Relaxed structures from a DFT study of these cases:
- an Al vacancy with added 3 H near the interface of amorphous Al2O3 on amorphous InGaZnO4
- an Al vacancy near the interface of amorphous Al2O3 on amorphous InGaZnO4

They can include metastable forms and reference structures, such as a clean host or a free molecule. Learned potentials proposed many of the starting structures, and made any amorphous part.

A periodic cell (Al51Ga20H3In20O158Zn20, charge +2), relaxed in r2SCAN:
272
Lattice="11 0 0 0 11 0 0 0 25.6374" pbc="T T T"
O 7.566 9.495 0.237
Ga 8.284 3.765 0.328
O 0.273 9.94 0.263
In 2.57 3.964 0.518
O 5.677 7.191 0.619
Zn 6.942 0.263 0.707
Zn 3.537 0.554 0.688
Ga 5.689 5.317 1.075
O 8.961 5.349 1.083
In 3.569 7.529 1.081
O 1.395 7.74 1.142
In 9.406 9.108 1.061
O 5.873 3.256 1.181
In 10.947 6.164 1.171
O 3.838 5.398 1.342
O 9.087 2.68 1.614
O 3.332 9.847 1.629
O 3.107 2.214 1.666
Zn 10.99 2.923 1.661
O 0.419 0.999 1.76
Zn 1.458 9.654 1.86
O 0.932 4.505 2.195
O 5.824 0.312 2.38
O 9.649 7.564 2.542
O 8.782 10.634 2.454
Ga 5.779 2.147 2.577
O 6.395 5.594 2.858
Zn 8.446 5.841 2.938
Ga 10.358 0.327 3.083
O 4.293 7.728 3.093
Ga 2.848 2.043 3.461
Zn 8.85 2.91 3.508
O 0.392 9.757 3.514
In 4.254 9.909 3.522
O 1.046 6.742 3.747
O 7.146 2.141 3.833
O 4.596 2.726 3.905
Zn 4.979 4.736 3.954
Ga 1.337 4.9 3.991
Ga 10.726 8.009 3.988
In 7.359 10.947 4.118
O 9.376 4.585 4.243
O 2.921 0.409 4.262
Zn 2.87 7.151 4.276
In 6.033 7.358 4.282
O 1.631 3.039 4.356
O 10.1 1.498 4.481
O 6.007 9.422 4.499
O 3.21 5.222 4.594
O 7.934 6.936 4.981
O 2.948 8.859 5.15
Zn 1.578 10.203 5.061
O 8.758 10.067 5.439
Ga 5.779 2.477 5.477
O 6.188 4.299 5.522
Zn 0.164 2.954 5.656
O 10.665 8.17 5.796
O 0.871 4.922 5.944
In 8.297 5.035 5.934
O 6.646 0.95 5.958
O 5.073 6.859 6.126
In 9.764 0.549 6.432
In 2.832 4.105 6.413
O 4.214 2.411 6.603
In 8.656 8.262 6.566
Zn 0.294 6.563 6.734
O 0.795 10.764 6.756
In 3.883 8.311 6.942
Zn 2.832 0.951 7.02
O 9.802 2.62 7.049
O 1.575 2.525 7.158
Zn 5.7 5.409 7.316
O 4.19 10.417 7.308
O 9.398 6.342 7.359
O 1.744 7.701 7.627
In 6.373 10.858 7.665
O 7.478 4.432 7.773
O 7.069 8.864 7.81
Ga 0.793 9.301 7.905
O 8.474 0.429 8.12
O 4.048 4.561 8.112
In 8.13 2.567 8.473
Ga 4.451 2.705 8.548
O 6.121 1.885 8.654
In 0.297 3.049 8.741
O 10.134 9.053 8.727
Zn 8.564 5.577 8.986
O 3.352 1.182 9.085
O 4.217 8.339 9.056
O 5.997 6.134 9.216
Ga 3.889 10.237 9.213
O 1.964 9.794 9.34
O 9.503 3.87 9.613
Zn 2.233 7.642 9.585
In 6.348 8.163 9.635
O 10.938 1.237 9.732
O 5.69 10.419 9.876
In 9.404 10.886 9.929
O 1.735 3.864 10.011
Zn 1.677 0.574 10.059
Ga 4.639 5.278 10.115
O 8.347 7.072 10.273
Ga 10.015 7.925 10.304
O 4.592 3.41 10.374
O 0.5 6.9 10.403
Zn 6.158 1.334 10.568
O 8.117 1.505 10.559
O 3.19 6.384 10.703
Ga 2.969 2.998 11.195
O 9.876 9.449 11.387
In 9.299 2.865 11.544
In 1.238 5.276 11.537
O 2.318 1.36 11.688
Zn 7.409 6.062 11.807
O 3.44 9.322 11.76
O 5.418 5.855 11.881
Ga 4.275 7.469 11.858
O 5.948 8.444 11.896
O 5.188 1.245 12.211
Zn 5.097 10.322 12.191
O 0.119 3.346 12.284
O 8.222 4.439 12.416
O 2.832 4.218 12.569
O 10.224 0.815 12.775
Ga 0.986 1.455 12.91
Ga 10.612 9.9 13.06
O 8.056 7.372 13.255
O 0.698 8.311 13.348
Ga 2.452 9.076 13.295
Zn 4.382 4.956 13.385
O 0.339 5.561 13.47
O 3.466 7.346 13.491
O 7.673 2.011 13.744
Ga 5.819 2.051 13.692
Ga 6.582 8.361 13.728
O 1.394 10.689 13.8
Al 7.806 3.822 14.012
O 5.931 3.895 14.009
H 8.489 6.944 14.003
O 6.157 10.109 14.035
Al 0.117 3.903 14.059
O 1.058 2.436 14.387
Al 0.592 6.943 14.448
O 9.556 9.962 14.56
O 9.481 3.442 14.708
In 9.259 1.077 14.792
O 3.105 9.229 15.089
Al 3.593 7.459 15.334
O 5.902 7.459 15.256
O 5.209 1.438 15.369
O 7.647 5.127 15.376
O 4.121 5.669 15.371
O 1.91 6.698 15.545
O 10.139 7.248 15.486
Al 1.895 10.409 15.616
Al 6.032 10.884 15.616
O 3.022 3.378 15.877
Al 5.806 5.639 15.928
O 0.585 4.258 15.96
H 9.696 6.522 15.973
Al 9.892 8.961 15.965
Al 1.393 2.48 16.123
Al 2.417 5.031 16.051
O 7.699 0.272 16.198
O 2.214 0.94 16.333
O 0.486 9.593 16.393
H 7.981 9.851 16.411
O 10.528 1.809 16.512
Al 4.513 2.71 16.484
O 8.619 5.101 16.523
O 8.187 8.839 16.469
Al 9.763 3.48 16.553
O 5.507 9.655 16.76
O 5.644 4.048 16.862
Al 6.58 8.15 16.939
O 8.011 2.739 17.14
O 3.871 7.628 17.249
O 6.586 6.359 17.419
Al 7.226 4.24 17.601
Al 7.806 1.116 17.782
O 2.457 5.221 17.816
O 2.716 10.111 17.754
Al 4.184 9.256 17.853
O 4.211 1.873 17.985
O 1.466 2.603 18.052
Al 0.98 9.541 18.145
Al 2.57 0.979 18.196
O 10.139 3.568 18.37
Al 2.74 6.843 18.383
O 6.408 0.488 18.641
Al 10.802 1.798 18.586
O 1.347 7.867 18.56
O 9.258 0.787 18.724
Al 1.201 4.294 18.706
O 6.754 8.456 18.727
O 10.227 9.073 18.677
O 0.836 0.227 18.801
O 0.119 5.663 19.018
Al 7.208 6.729 19.121
O 8.959 6.731 19.234
O 7.556 4.665 19.272
Al 10.688 7.392 19.316
Al 9.458 4.965 19.391
Al 5.048 1.454 19.53
O 4.546 9.285 19.631
Al 9.454 10.302 19.684
Al 6.356 9.923 19.815
O 3.26 0.819 19.957
O 3.494 6.689 19.968
O 5.979 6.317 20.338
O 0.394 1.975 20.402
O 1.939 4.203 20.369
O 5.972 2.769 20.457
O 7.963 10.179 20.524
Al 0.954 0.241 20.699
Al 6.117 4.576 20.835
Al 4.88 7.712 20.765
O 1.966 9.719 20.807
O 5.54 0.308 20.901
Al 3.693 10.345 21
O 9.771 4.638 21.062
Al 2.962 5.457 21.11
O 0.044 7.444 21.056
O 10.406 10.453 21.108
Al 1.296 2.973 21.502
O 6.225 8.726 21.458
O 4.388 4.55 21.67
Al 6.586 1.618 21.837
Al 1.603 8.183 21.784
Al 0.065 5.764 21.904
O 3.619 8.345 21.969
O 1.843 6.319 22.165
Al 7.584 9.604 22.157
O 8.238 2.329 22.28
O 7.164 4.846 22.321
O 1.003 0.526 22.504
O 2.703 2.45 22.511
Al 8.819 4.162 22.474
O 0.525 4.013 22.677
O 3.842 10.912 22.787
Al 4.14 3.35 22.949
Al 10.599 10.281 22.881
O 6.977 0.092 23.021
O 9.063 9.088 23.002
O 5.595 2.362 23.143
O 9.784 5.933 23.157
Al 2.465 0.86 23.318
O 0.763 8.903 23.285
O 5.009 6.494 23.497
Al 4.133 7.968 23.616
Al 6.548 5.793 23.707
Al 9.271 7.476 23.788
Al 5.334 10.858 23.763
Al 8.698 1.712 23.896
O 10.011 0.547 24.201
O 9.324 3.53 24.215
O 7.562 7.189 24.19
O 5.356 9.149 24.255
Al 0.109 3.958 24.356
O 4.065 3.49 24.708
O 2.824 8.076 24.762
O 2.136 0.544 24.976
Al 5.714 2.654 25.039
Al 1.043 8.43 25.026
O 6.679 4.63 25.084
O 7.5 1.964 25.198
O 1.002 5.178 25.233
O 10.268 7.692 25.244
Al 6.551 8.249 25.204
O 5.194 0.825 25.261
O 0.597 2.602 25.369
Al 0.444 0.77 25.531

A periodic cell (Al51Ga20H3In20O158Zn20, charge +2), relaxed in r2SCAN:
272
Lattice="11 0 0 0 11 0 0 0 25.6374" pbc="T T T"
O 7.559 9.489 0.241
O 0.259 9.915 0.26
Ga 8.261 3.751 0.357
In 2.54 3.952 0.558
O 5.654 7.171 0.618
Zn 6.933 0.26 0.711
Zn 3.521 0.545 0.695
Ga 5.667 5.301 1.104
O 8.938 5.336 1.1
In 3.548 7.518 1.1
O 1.374 7.723 1.145
In 9.396 9.091 1.082
O 5.849 3.238 1.191
In 10.93 6.144 1.201
O 3.816 5.389 1.346
O 9.073 2.658 1.623
O 3.329 9.822 1.617
O 3.084 2.197 1.674
Zn 10.978 2.884 1.691
O 0.406 0.962 1.766
Zn 1.454 9.646 1.862
O 0.92 4.475 2.203
O 5.817 0.297 2.369
O 8.782 10.613 2.463
Ga 5.78 2.127 2.59
O 9.651 7.543 2.552
O 6.386 5.575 2.869
Zn 8.438 5.827 2.967
Ga 10.359 0.293 3.106
O 4.295 7.708 3.096
Ga 2.85 2.025 3.474
Zn 8.854 2.887 3.529
O 0.4 9.731 3.519
In 4.259 9.886 3.515
O 1.06 6.719 3.731
O 7.151 2.114 3.835
O 4.597 2.704 3.913
Zn 4.99 4.713 3.99
Ga 1.34 4.88 4.002
Ga 10.74 7.982 3.994
In 7.368 10.927 4.133
O 2.918 0.376 4.232
O 9.383 4.567 4.245
Zn 2.883 7.128 4.3
In 6.039 7.341 4.294
O 1.623 3.017 4.357
O 10.103 1.479 4.485
O 6.018 9.402 4.482
O 3.213 5.197 4.597
O 7.945 6.914 4.982
Zn 1.596 10.178 5.069
O 2.97 8.841 5.155
O 8.786 10.052 5.437
Ga 5.775 2.45 5.493
O 6.204 4.267 5.532
Zn 0.175 2.94 5.673
O 10.685 8.147 5.796
O 0.879 4.913 5.947
O 6.63 0.913 5.952
In 8.321 5.016 5.95
O 5.071 6.837 6.122
In 9.786 0.534 6.446
In 2.837 4.095 6.428
O 4.207 2.388 6.602
In 8.682 8.25 6.578
Zn 0.315 6.553 6.759
O 0.822 10.753 6.758
O 9.805 2.611 7.044
In 3.908 8.305 6.957
Zn 2.827 0.936 7.064
O 1.578 2.519 7.168
Zn 5.715 5.399 7.324
O 4.19 10.405 7.331
O 9.416 6.326 7.365
O 1.774 7.695 7.625
In 6.378 10.846 7.68
O 7.494 4.424 7.78
O 7.077 8.847 7.798
Ga 0.822 9.294 7.917
O 8.48 0.416 8.114
O 4.063 4.55 8.099
In 8.148 2.559 8.479
Ga 4.469 2.707 8.543
O 6.136 1.884 8.634
O 10.15 9.037 8.698
In 0.315 3.049 8.76
Zn 8.578 5.563 9.001
O 3.376 1.182 9.105
O 4.249 8.329 9.071
O 6.022 6.132 9.203
Ga 3.912 10.221 9.249
O 1.984 9.781 9.353
O 9.521 3.857 9.617
Zn 2.266 7.621 9.584
In 6.392 8.155 9.644
O 10.96 1.207 9.682
O 5.726 10.424 9.866
In 9.41 10.884 9.924
O 1.779 3.854 10.004
Zn 1.693 0.563 10.069
Ga 4.702 5.281 10.153
O 8.379 7.068 10.27
Ga 10.051 7.916 10.286
O 4.641 3.411 10.366
O 0.526 6.873 10.355
O 8.125 1.507 10.544
Zn 6.166 1.345 10.558
O 3.237 6.386 10.716
Ga 3.018 2.979 11.184
O 9.884 9.446 11.353
In 1.3 5.277 11.527
In 9.309 2.847 11.559
O 2.336 1.359 11.686
O 3.506 9.355 11.737
Ga 4.334 7.496 11.85
O 5.479 5.878 11.886
Zn 7.495 6.106 11.869
O 6.01 8.457 11.888
O 5.204 1.269 12.207
Zn 5.157 10.338 12.217
O 0.142 3.344 12.264
O 8.252 4.439 12.409
O 2.892 4.2 12.552
O 10.232 0.839 12.716
Ga 0.985 1.491 12.886
Ga 10.633 9.903 13.02
O 0.764 8.323 13.206
Ga 2.479 9.094 13.248
O 8.139 7.404 13.277
Zn 4.396 5 13.378
O 0.452 5.547 13.445
O 3.518 7.373 13.473
O 7.68 2.041 13.731
Ga 5.827 2.096 13.682
Ga 6.667 8.373 13.725
O 1.387 10.711 13.77
Al 7.833 3.849 14.009
Al 0.132 3.92 14.034
O 5.945 3.94 14.017
H 8.78 7.201 14.013
O 6.181 10.114 14.028
O 1.069 2.454 14.383
Al 0.533 6.99 14.395
O 9.545 10.024 14.495
O 9.509 3.44 14.692
In 9.27 1.097 14.773
O 3.084 9.246 15.069
O 10.054 7.32 15.185
O 5.957 7.463 15.235
O 5.213 1.46 15.349
Al 3.549 7.474 15.308
O 7.641 5.051 15.425
O 4.11 5.698 15.372
O 1.881 6.72 15.504
Al 1.855 10.424 15.56
Al 6.044 10.905 15.598
Al 9.888 8.89 15.809
O 3.017 3.407 15.886
Al 5.81 5.655 15.887
O 0.585 4.243 16.009
Al 2.385 5.061 16.034
Al 1.405 2.483 16.12
O 7.699 0.312 16.182
O 2.212 0.933 16.319
O 0.454 9.609 16.363
H 8.026 9.886 16.438
O 10.539 1.819 16.522
Al 4.516 2.733 16.466
Al 9.8 3.516 16.535
O 8.657 5.094 16.532
O 8.221 8.884 16.491
O 5.523 9.672 16.748
O 5.634 4.068 16.863
Al 6.613 8.165 16.895
O 8.049 2.746 17.172
O 3.873 7.639 17.233
O 6.587 6.378 17.39
Al 7.262 4.27 17.491
Al 7.823 1.119 17.77
O 2.372 5.257 17.815
Al 4.194 9.267 17.831
O 2.725 10.119 17.766
O 4.231 1.872 17.958
O 1.488 2.596 18.06
Al 0.973 9.55 18.088
Al 2.583 0.984 18.177
O 10.212 3.532 18.411
Al 2.756 6.858 18.361
O 6.426 0.491 18.645
Al 10.826 1.758 18.554
Al 1.048 4.33 18.596
O 1.382 7.893 18.567
O 9.265 0.77 18.723
O 6.719 8.426 18.717
O 10.235 9.05 18.706
O 0.837 0.204 18.809
O 10.855 5.761 18.775
O 7.665 4.802 19.123
Al 7.095 6.679 19.106
Al 10.771 7.443 19.305
Al 9.437 4.875 19.399
Al 5.064 1.472 19.5
O 4.541 9.293 19.636
O 8.823 6.928 19.744
Al 9.446 10.29 19.679
Al 6.353 9.918 19.79
O 3.28 0.849 19.937
O 3.451 6.697 19.974
O 1.708 4.341 20.349
O 5.904 6.258 20.343
O 0.383 1.94 20.409
O 5.97 2.815 20.451
O 7.952 10.15 20.519
Al 0.93 0.216 20.711
H 8.814 7.136 20.689
Al 4.842 7.717 20.77
O 1.986 9.732 20.845
O 5.543 0.33 20.891
Al 5.956 4.569 20.966
O 0.121 7.374 21.03
Al 3.698 10.398 20.974
O 9.777 4.61 21.062
Al 2.872 5.479 21.102
O 10.391 10.407 21.113
Al 1.231 2.998 21.475
O 6.216 8.694 21.455
O 4.258 4.523 21.679
Al 6.556 1.63 21.849
Al 1.638 8.184 21.822
Al 0.096 5.733 21.951
O 3.604 8.303 21.997
Al 7.549 9.609 22.158
O 8.211 2.333 22.292
O 7.13 4.852 22.335
O 1.849 6.313 22.261
O 0.962 0.49 22.524
O 2.637 2.439 22.483
Al 8.796 4.165 22.481
O 0.496 4.007 22.708
O 3.83 10.923 22.773
Al 10.576 10.261 22.891
O 6.935 0.089 23.021
Al 4.055 3.333 22.982
O 9.028 9.062 22.989
O 5.56 2.41 23.132
O 9.725 5.96 23.099
Al 2.429 0.843 23.312
O 0.73 8.87 23.291
O 4.99 6.441 23.498
Al 4.118 7.916 23.636
Al 6.535 5.78 23.752
Al 9.242 7.473 23.815
Al 5.303 10.827 23.775
Al 8.682 1.714 23.908
O 9.975 0.526 24.207
O 9.302 3.536 24.219
O 7.541 7.176 24.221
O 5.338 9.119 24.256
Al 0.091 3.916 24.39
O 4.011 3.458 24.731
O 2.806 8.052 24.769
O 2.123 0.528 24.974
Al 5.686 2.65 25.046
Al 1.024 8.402 25.036
O 6.656 4.606 25.102
O 5.173 0.818 25.25
O 7.476 1.959 25.2
O 0.964 5.155 25.248
Al 6.535 8.245 25.23
O 10.247 7.67 25.256
O 0.569 2.565 25.386
Al 0.428 0.74 25.541

A periodic cell (Al51Ga20H3In20O158Zn20, charge +2), relaxed in r2SCAN:
272
Lattice="11 0 0 0 11 0 0 0 25.6374" pbc="T T T"
O 7.56 9.504 0.241
O 0.262 9.923 0.228
Ga 8.241 3.759 0.368
In 2.52 3.966 0.563
O 5.627 7.161 0.553
Zn 6.961 0.285 0.735
Zn 3.531 0.571 0.714
Ga 5.651 5.309 1.104
O 8.912 5.348 1.091
In 3.539 7.532 1.092
O 1.373 7.735 1.132
In 9.403 9.108 1.077
O 5.859 3.263 1.19
In 10.919 6.152 1.216
O 3.801 5.403 1.337
O 9.066 2.665 1.62
O 3.331 9.827 1.594
O 3.082 2.224 1.677
Zn 10.968 2.887 1.695
O 0.396 0.964 1.756
Zn 1.454 9.671 1.846
O 0.911 4.478 2.196
O 5.804 0.318 2.36
O 8.768 10.638 2.438
O 9.647 7.554 2.535
Ga 5.775 2.147 2.591
O 6.373 5.595 2.857
Zn 8.422 5.843 2.968
Ga 10.347 0.302 3.103
O 4.306 7.719 3.074
Ga 2.842 2.046 3.478
Zn 8.856 2.897 3.534
O 0.391 9.74 3.495
In 4.252 9.898 3.5
O 1.055 6.724 3.69
O 7.153 2.127 3.822
O 4.59 2.719 3.91
Zn 4.985 4.733 3.997
Ga 1.327 4.889 4.002
Ga 10.742 7.989 3.976
In 7.362 10.949 4.133
O 2.896 0.38 4.188
O 9.388 4.584 4.228
Zn 2.882 7.13 4.268
In 6.039 7.359 4.294
O 1.601 3.026 4.353
O 10.1 1.491 4.475
O 6.011 9.42 4.469
O 3.202 5.205 4.585
O 7.952 6.924 4.953
O 2.958 8.85 5.107
Zn 1.587 10.191 5.058
O 8.794 10.072 5.414
Ga 5.751 2.47 5.503
O 6.2 4.281 5.52
Zn 0.174 2.964 5.691
O 10.688 8.161 5.771
O 6.611 0.93 5.938
O 0.875 4.944 5.937
In 8.332 5.032 5.939
O 5.056 6.844 6.102
In 9.792 0.547 6.443
In 2.827 4.131 6.444
O 4.181 2.411 6.595
In 8.695 8.266 6.56
Zn 0.321 6.586 6.766
O 0.832 10.773 6.751
In 3.899 8.34 6.913
O 9.795 2.622 7.033
Zn 2.79 0.967 7.084
O 1.56 2.561 7.186
Zn 5.713 5.416 7.324
O 9.421 6.342 7.35
O 4.148 10.445 7.295
O 1.777 7.732 7.606
O 7.067 8.848 7.741
In 6.365 10.859 7.66
O 7.498 4.438 7.752
Ga 0.84 9.329 7.936
O 8.472 0.424 8.095
O 4.064 4.566 8.101
In 8.134 2.567 8.456
Ga 4.459 2.727 8.542
O 6.13 1.923 8.615
O 10.154 9.055 8.672
In 0.3 3.057 8.796
Zn 8.563 5.574 8.992
O 4.247 8.353 9.001
O 3.359 1.214 9.116
O 6.047 6.117 9.201
Ga 3.916 10.247 9.225
O 1.999 9.802 9.376
O 10.978 1.181 9.645
O 9.485 3.847 9.609
Zn 2.343 7.656 9.567
In 6.388 8.164 9.589
O 5.728 10.47 9.763
In 9.407 10.889 9.905
O 1.782 3.896 9.997
Zn 1.699 0.566 10.124
Ga 4.747 5.279 10.189
O 0.59 6.927 10.325
O 8.436 7.062 10.257
Ga 10.082 7.927 10.261
O 4.642 3.403 10.379
Zn 6.132 1.325 10.535
O 8.109 1.485 10.538
O 3.304 6.425 10.721
Ga 2.995 2.998 11.168
O 9.941 9.464 11.329
In 1.411 5.381 11.494
In 9.21 2.872 11.558
O 2.328 1.392 11.729
O 6.105 8.405 11.68
O 3.607 9.38 11.781
O 5.501 5.828 11.919
Zn 7.471 6.215 11.876
Ga 4.456 7.505 11.893
O 0.091 3.323 12.166
O 5.33 1.144 12.257
Zn 5.378 10.191 12.271
O 8.241 4.504 12.433
O 2.897 4.214 12.54
O 10.254 0.845 12.788
Ga 0.995 1.519 12.956
Ga 10.669 9.904 13.004
O 0.825 8.344 13.203
Ga 2.548 9.102 13.247
Zn 4.425 4.954 13.385
O 0.502 5.573 13.408
O 8.198 7.333 13.352
O 3.527 7.348 13.463
Ga 5.906 2.039 13.707
O 7.772 2.091 13.763
Al 0.041 3.953 13.822
O 1.391 10.739 13.794
Al 7.84 3.911 14.04
H 8.942 7.078 13.974
O 5.95 3.881 14.052
O 6.284 10.033 14.108
Ga 7.15 8.442 14.305
O 1.052 2.627 14.391
Al 0.619 7.003 14.389
O 9.476 9.936 14.405
O 9.543 3.637 14.722
In 9.265 1.02 14.808
O 3.067 9.222 15.096
O 10.139 7.281 15.18
Al 3.631 7.447 15.284
O 5.789 7.423 15.283
O 5.27 1.408 15.382
O 4.101 5.625 15.393
O 7.57 5.077 15.499
O 1.929 6.687 15.518
Al 1.81 10.391 15.559
Al 6.14 10.864 15.667
Al 9.767 8.841 15.763
O 3.008 3.365 15.939
Al 5.762 5.621 15.971
Al 1.371 2.477 16.142
Al 2.439 5.047 16.086
O 8.015 8.563 16.08
O 7.765 0.287 16.204
O 2.165 0.909 16.309
O 0.347 9.617 16.347
O 0.62 4.233 16.409
O 10.523 1.817 16.461
Al 4.514 2.67 16.471
Al 9.814 3.527 16.542
O 8.57 5.112 16.623
O 5.52 9.662 16.831
O 5.613 4.018 16.931
Al 6.519 8.124 16.859
O 8.076 2.699 17.147
O 3.85 7.65 17.257
Al 7.249 4.148 17.517
O 6.43 6.425 17.499
Al 7.854 1.077 17.76
Al 4.127 9.285 17.814
O 2.644 10.099 17.778
O 2.446 5.27 17.87
O 4.207 1.804 17.964
O 1.474 2.51 18.119
Al 0.881 9.532 18.053
Al 2.551 0.955 18.18
Al 0.988 4.339 18.387
Al 2.724 6.891 18.382
O 10.175 3.464 18.455
Al 10.83 1.75 18.639
O 1.295 7.888 18.554
H 8.039 8.661 18.608
O 6.442 0.506 18.673
O 10.77 5.745 18.717
O 7.076 8.501 18.686
O 10.057 9.003 18.688
O 9.265 0.797 18.767
O 0.749 0.133 18.858
O 7.652 4.737 19.134
Al 7.114 6.529 19.131
Al 10.704 7.406 19.295
Al 9.44 4.795 19.415
Al 5.029 1.455 19.514
O 4.654 9.238 19.571
Al 9.484 10.343 19.725
O 8.784 6.868 19.808
Al 6.355 10.015 19.856
O 3.258 0.768 19.952
O 3.427 6.755 20.005
O 1.637 4.379 20.312
O 5.889 6.252 20.342
O 0.382 1.897 20.464
O 5.932 2.807 20.457
O 7.973 10.217 20.554
Al 0.958 0.182 20.745
H 8.775 7.05 20.757
Al 4.856 7.704 20.809
O 1.978 9.679 20.829
O 5.522 0.326 20.911
Al 5.908 4.553 20.991
O 0.095 7.345 21.007
Al 3.685 10.322 21.032
O 9.77 4.576 21.079
Al 2.83 5.48 21.06
O 10.421 10.358 21.148
Al 1.223 3.036 21.443
O 6.27 8.7 21.408
O 4.211 4.521 21.66
Al 1.597 8.168 21.809
Al 6.544 1.641 21.865
Al 0.097 5.72 21.942
O 3.658 8.422 21.982
O 1.859 6.346 22.248
Al 7.564 9.626 22.182
O 8.193 2.345 22.296
O 7.109 4.861 22.325
O 2.615 2.44 22.462
Al 8.771 4.175 22.492
O 0.989 0.424 22.556
O 0.526 4.034 22.713
O 3.835 10.95 22.8
Al 10.583 10.249 22.928
O 6.925 0.104 23.027
Al 4.021 3.34 22.979
O 9.026 9.072 23.018
O 5.54 2.434 23.128
O 9.711 5.97 23.077
Al 2.433 0.865 23.33
O 0.71 8.828 23.288
O 5 6.5 23.357
Al 4.125 7.96 23.625
Al 6.511 5.804 23.738
Al 9.241 7.471 23.824
Al 5.302 10.856 23.802
Al 8.687 1.737 23.912
O 9.973 0.544 24.205
O 9.301 3.553 24.209
O 7.534 7.185 24.212
O 5.352 9.141 24.252
Al 0.087 3.936 24.389
O 3.989 3.48 24.724
O 2.809 8.057 24.749
O 2.132 0.564 24.993
Al 5.679 2.685 25.043
Al 1.022 8.389 25.034
O 6.62 4.615 25.072
O 7.475 1.984 25.195
O 0.949 5.181 25.247
Al 6.543 8.262 25.23
O 5.177 0.853 25.262
O 10.238 7.668 25.263
O 0.561 2.584 25.382
Al 0.431 0.756 25.54
